Relaxed structures from a DFT study of an O vacancy holding one H in amorphous Al-Sn-Zn oxide (Al:Sn:Zn = 1:2:4)

They can include metastable forms and reference structures, such as a clean host or a free molecule. Learned potentials proposed many of the starting structures, and made any amorphous part.

A periodic cell (Al10HO94Sn20Zn40, charge +1), relaxed in HSE06:
165
Lattice="12.6538 0 0 0 12.6538 0 0 0 12.6538" pbc="T T T"
Sn 9.232 4.527 0.031
Zn 0.025 12.244 0.139
Sn 3.599 6.092 0.246
O 9.388 6.66 0.165
Sn 3.438 12.147 0.236
Al 12.369 9.289 0.46
O 8.188 11.902 0.466
O 3.309 1.428 0.676
O 6.463 9.109 0.711
Zn 11.586 6.384 0.807
O 1.382 3.476 0.991
O 10.979 4.545 1.046
Zn 6.288 1.204 1.056
O 5.395 5.96 1.239
O 3.709 7.976 1.158
O 5.249 12.258 1.162
Sn 9.472 0.638 1.268
O 5.45 2.943 1.323
Sn 12.166 2.885 1.392
O 9.348 9.566 1.39
O 2.746 10.702 1.379
O 2.074 5.94 1.485
Sn 8.372 7.847 1.495
O 12.53 10.713 1.514
Zn 6.617 10.941 1.469
O 0.088 0.896 1.633
O 12.195 7.99 1.587
Al 6.245 4.449 1.722
O 8.071 4.387 1.748
O 10.461 2.14 2.216
Sn 5.434 7.951 2.159
Zn 3.687 2.273 2.39
O 7.878 1.251 2.465
Al 1.606 4.545 2.538
O 10.268 12.082 2.669
Zn 8.934 3.002 2.946
Zn 2.358 7.24 2.927
O 9.487 6.887 2.983
Sn 12.306 12.152 3.029
O 0.13 3.666 3.15
Zn 12.546 9.099 3.15
O 5.018 9.761 3.079
O 3.137 3.942 3.209
Zn 9.325 10.483 3.154
Sn 3.075 10.534 3.298
O 7.261 11.167 3.4
O 6.201 4.745 3.492
Zn 8.087 5.532 3.489
O 1.714 11.972 3.604
O 1.864 8.977 3.716
O 4.253 7.194 3.751
O 1.323 5.798 3.954
Zn 4.389 5.297 4.056
Sn 7.624 0.314 4.319
O 3.383 1.455 4.264
H 7.747 7.744 4.341
O 11.915 10.634 4.348
O 12.116 7.79 4.544
Zn 12.537 2.596 4.625
O 8.585 3.961 4.598
Al 5.863 10.506 4.595
O 12.471 0.608 4.714
O 6.307 1.718 4.736
O 9.26 9.315 4.658
Sn 10.142 7.509 4.782
O 7.827 6.974 4.93
O 4.13 11.214 4.888
Al 0.017 6.14 5.039
Zn 2.861 3.246 5.141
Zn 6.461 3.601 5.099
O 10.951 5.588 5.115
O 9.305 0.427 5.26
Sn 1.906 0.536 5.289
Zn 4.863 0.683 5.475
O 6.061 9 5.51
Zn 4.169 8.016 5.608
Zn 1.163 8.545 5.624
O 4.196 4.366 5.739
O 6.487 11.895 5.664
O 11.135 2.841 5.832
O 1.344 2.388 6.022
Sn 9.793 4.251 6.147
Al 6.702 7.509 6.189
Al 10.212 1.414 6.338
Sn 12.124 11.271 6.251
O 1.402 11.689 6.448
O 5.258 6.658 6.506
O 2.836 8.967 6.562
Zn 9.12 9.729 6.554
O 0.536 6.613 6.658
O 10.02 7.798 6.758
Zn 3.389 10.963 6.841
O 3.55 0.562 6.902
O 6.576 3.987 6.961
O 0.057 9.466 6.952
O 9.111 2.526 7.189
O 11.502 0.563 7.273
O 10.458 10.96 7.343
Sn 4.899 4.936 7.558
Zn 6.709 11.819 7.613
O 9.54 5.278 7.748
O 7.54 7.65 7.668
Zn 0.115 2.195 7.836
Zn 11.719 7.979 7.81
O 7.88 10.283 7.917
O 5.074 10.617 7.879
Zn 7.244 2.487 7.96
Zn 1.474 6.051 8.19
Zn 1.668 9.225 8.188
Al 9.07 6.924 8.266
Zn 6.36 9.086 8.312
O 3.986 3.305 8.42
O 3.363 5.974 8.48
O 6.758 0.767 8.683
O 1.381 1.085 8.796
Sn 3.286 1.519 8.764
O 11.822 3.554 8.834
Zn 9.81 3.353 9.04
O 2.523 10.697 9.048
Sn 10.711 12.213 8.973
O 0.563 8.011 9.238
O 10.171 8.103 9.23
O 5.742 5.507 9.393
Zn 8.938 9.664 9.401
O 10.185 1.326 9.605
O 7.841 3.455 9.553
O 12.315 11.283 9.646
O 4.301 0.143 9.812
Zn 4.439 6.952 9.838
Sn 4.382 10.681 9.768
O 1.274 5.071 9.903
O 8.392 6.37 9.855
O 5.279 8.758 9.938
Zn 1.381 12.114 9.886
Zn 3.098 4.307 10.024
Al 7.286 5.069 10.1
Al 6.048 0.314 10.225
O 9.483 11.307 10.226
Zn 12.369 9.468 10.347
O 6.24 11.247 10.519
O 2.99 2.386 10.677
Sn 12.198 4.352 10.652
O 10.202 4.195 10.936
Zn 1.13 7.061 10.953
Zn 9.49 7.451 11.023
Zn 7.622 2.587 11.253
O 3.093 7.214 11.308
O 8.388 9.163 11.309
Zn 10.646 1.657 11.384
Zn 6.454 9.481 11.449
O 6.109 1.468 11.572
O 12.208 6.128 11.618
O 3.829 10.598 11.677
O 4.015 4.574 11.763
O 7.392 4.572 11.847
O 1.649 12.552 11.822
O 12.326 2.615 11.855
O 0.987 8.998 11.936
O 11.116 9.532 11.895
Zn 4.475 2.697 12.075
Zn 1.734 2.103 12.157
Sn 9.498 10.675 12.172
O 9.079 2.237 12.547
Zn 2.833 9.134 12.498
O 10.727 12.502 12.459
